Computed values

non-crystalline zirconium aluminum niobium oxide (Zr₀.₅₇Al₀.₃₂Nb₀.₁₁O₁.₈₉₅)
functional: r2SCAN with HSE06's shift
remark: a learned potential made the glass
calculated optical gap E_opt from Tauc extrapolation: 4.67 eV
refractive index (633 nm): 2.081

non-crystalline silicon boron phosphorus oxide (Si₀.₅₅B₀.₂₄P₀.₂₁O₁.₉₈₅)
functional: r2SCAN meta-GGA
remark: a learned potential made the glass
dielectric constant κ (static): 3.98

non-crystalline AlSiON (31.6 at.% Al, 11.1 at.% Si, 32.7 at.% O and 24.6 at.% N)
functional: r2SCAN with HSE06's shift
remark: a learned potential made the glass
calculated optical gap E_opt from Tauc extrapolation: 4.74 eV
refractive index (633 nm): 1.833

non-crystalline GeSe₃
functional: r2SCAN with HSE06's shift
remark: a learned potential made the glass
refractive index (1550 nm): 2.491

amorphous In62Zn30Ge8 oxide
functional: r2SCAN+rVV10
remark: a learned potential made the glass
volumetric mass density: 6.385 g cm⁻³
Young's modulus E: 108 GPa
average cation coordination: 5.13
mean bond length: 2.091 Å
ΔE_form: -1.72 eV atom⁻¹

non-crystalline Ti-doped HfO₂ (23 cation % Ti)
functional: r2SCAN+rVV10
remark: a learned potential made the glass
volumetric mass density: 8.390 g cm⁻³
Young's modulus E: 147 GPa
average cation coordination: 6.31
mean bond length: 2.077 Å
ΔE_form: -3.64 eV atom⁻¹

non-crystalline tin silicon tungsten oxide (Sn₀.₆₇Si₀.₂₅W₀.₀₈O₂.₀₈)
functional: r2SCAN meta-GGA
remark: a learned potential made the glass
dielectric constant κ (static): 12.3

non-crystalline silicon boron aluminum magnesium oxide (Si₀.₆₄B₀.₂₄Al₀.₀₇Mg₀.₀₅O₁.₇₉₅)
functional: r2SCAN+rVV10
remark: a learned potential made the glass
volumetric mass density: 2.168 g cm⁻³
Young's modulus E: 53.0 GPa
average cation coordination: 3.79
mean bond length: 1.610 Å
ΔE_form: -2.87 eV atom⁻¹

amorphous Sb35Ge24Se41
functional: r2SCAN with HSE06's shift
remark: a learned potential made the glass; this method failed a lab check: Tauc gap, between like materials
calculated optical gap E_opt from Tauc extrapolation: 0.617 eV

non-crystalline SiBON (37.7 at.% Si, 2.4 at.% B, 21.6 at.% O and 38.3 at.% N)
functional: r2SCAN+rVV10
remark: a learned potential made the glass
volumetric mass density: 2.849 g cm⁻³
Young's modulus E: 187 GPa
average cation coordination: 3.98
mean bond length: 1.695 Å
ΔE_form: -1.64 eV atom⁻¹

non-crystalline Zn-Zr-O (cation ratio Zn:Zr = 77:23)
functional: r2SCAN with HSE06's shift
remark: a learned potential made the glass
refractive index (633 nm): 2.048

a-Fe-Ta-B (20 at.% Ta and 16 at.% B, balance Fe)
functional: r2SCAN meta-GGA
remark: a learned potential made the glass
volumetric mass density: 10.21 g cm⁻³
mean coordination: 12.2
mean bond length: 2.574 Å
ΔE_form: 0.0340 eV atom⁻¹

non-crystalline Se-Sb-Te (15 at.% Sb and 12 at.% Te, balance Se)
functional: r2SCAN+rVV10
remark: a learned potential made the glass
volumetric mass density: 4.849 g cm⁻³
Young's modulus E: 15.9 GPa
mean bond length: 2.546 Å
ΔE_form: 0.00681 eV atom⁻¹

amorphous Sb16Se84
functional: r2SCAN+rVV10
remark: a learned potential made the glass
volumetric mass density: 4.660 g cm⁻³
Young's modulus E: 14.7 GPa
mean coordination: 2.22
mean bond length: 2.493 Å
ΔE_form: -0.000226 eV atom⁻¹

non-crystalline aluminum yttrium hafnium oxide (Al₀.₄₈Y₀.₃₉Hf₀.₁₃O₁.₅₆₅)
functional: r2SCAN meta-GGA
remark: a learned potential made the glass
dielectric constant κ (static): 14.4

non-crystalline Se-Ge-S (19 at.% Ge and 9 at.% S, balance Se)
functional: r2SCAN with HSE06's shift
remark: a learned potential made the glass; this method failed a lab check: Tauc gap, between like materials
calculated optical gap E_opt from Tauc extrapolation: 1.83 eV

non-crystalline Te-Si-Sb (19 at.% Si and 15 at.% Sb, balance Te)
functional: r2SCAN meta-GGA
remark: a learned potential made the glass
dielectric constant κ (static): 21.0

amorphous Zn32Al25In25Zr18 oxide
functional: r2SCAN+rVV10
remark: a learned potential made the glass
volumetric mass density: 5.274 g cm⁻³
Young's modulus E: 109 GPa
average cation coordination: 5.04
mean bond length: 2.023 Å
ΔE_form: -2.48 eV atom⁻¹

non-crystalline ITZO (Sn:In:Zn = 44:30:26)
functional: r2SCAN+rVV10
remark: a learned potential made the glass
volumetric mass density: 6.530 g cm⁻³
Young's modulus E: 121 GPa
average cation coordination: 5.39
mean bond length: 2.079 Å
ΔE_form: -1.74 eV atom⁻¹

non-crystalline Te-Si (43 at.% Si, balance Te)
functional: r2SCAN meta-GGA
remark: a learned potential made the glass
dielectric constant κ (static): 10.7

amorphous Al37Zr33La19Sc11 oxide
functional: r2SCAN+rVV10
remark: a learned potential made the glass
volumetric mass density: 4.780 g cm⁻³
Young's modulus E: 116 GPa
average cation coordination: 5.75
mean bond length: 2.121 Å
ΔE_form: -3.55 eV atom⁻¹

amorphous Zn54Ga40Sn6 oxide
functional: r2SCAN+rVV10
remark: a learned potential made the glass
volumetric mass density: 5.425 g cm⁻³
Young's modulus E: 97.9 GPa
average cation coordination: 4.39
mean bond length: 1.950 Å
ΔE_form: -1.77 eV atom⁻¹

non-crystalline As-Te-Si (35 at.% Te and 20 at.% Si, balance As)
functional: r2SCAN with HSE06's shift
remark: a learned potential made the glass; this method failed a lab check: Tauc gap, between like materials
calculated optical gap E_opt from Tauc extrapolation: 0.945 eV

non-crystalline SiAlON (31.4 at.% Si, 8.9 at.% Al, 26.9 at.% O and 32.8 at.% N)
functional: r2SCAN meta-GGA
remark: a learned potential made the glass
dielectric constant κ (static): 7.42

non-crystalline silicon barium oxide (Si₀.₆₇Ba₀.₃₃O₁.₆₇)
functional: r2SCAN meta-GGA
remark: a learned potential made the glass
dielectric constant κ (static): 8.48

non-crystalline zinc silicon gallium oxide (Zn₀.₅₄Si₀.₃Ga₀.₁₆O₁.₃₈)
functional: r2SCAN+rVV10
remark: a learned potential made the glass
volumetric mass density: 4.350 g cm⁻³
Young's modulus E: 85.6 GPa
average cation coordination: 4.23
mean bond length: 1.872 Å
ΔE_form: -2.17 eV atom⁻¹

non-crystalline Si₀.₄₈₄C₀.₂₅₃N₀.₂₆₃:H (5 at.% H, density 2.540 g/cm³)
functional: r2SCAN+rVV10
remark: a learned potential made the glass
Young's modulus E: 206 GPa
mean bond length: 1.866 Å
ΔE_form: -0.323 eV atom⁻¹
p: -8.4 GPa

non-crystalline Se-Sb-Ge (22 at.% Sb and 13 at.% Ge, balance Se)
functional: r2SCAN with HSE06's shift
remark: a learned potential made the glass; this method failed a lab check: Tauc gap, between like materials
calculated optical gap E_opt from Tauc extrapolation: 1.64 eV

non-crystalline AlHfON (33.4 at.% Al, 10 at.% Hf, 29.4 at.% O and 27.2 at.% N)
functional: r2SCAN meta-GGA
remark: a learned potential made the glass
dielectric constant κ (static): 13.5

non-crystalline silicon potassium oxide (Si₀.₇K₀.₃O₁.₅₅)
functional: r2SCAN meta-GGA
remark: a learned potential made the glass
dielectric constant κ (static): 5.58

non-crystalline tin gallium aluminum oxide (Sn₀.₄Ga₀.₃₆Al₀.₂₄O₁.₇)
functional: r2SCAN+rVV10
remark: a learned potential made the glass
volumetric mass density: 5.486 g cm⁻³
Young's modulus E: 134 GPa
average cation coordination: 5.12
mean bond length: 1.954 Å
ΔE_form: -2.15 eV atom⁻¹

amorphous Ge23Sb8Se49Te20
functional: r2SCAN meta-GGA
remark: a learned potential made the glass
dielectric constant κ (static): 14.3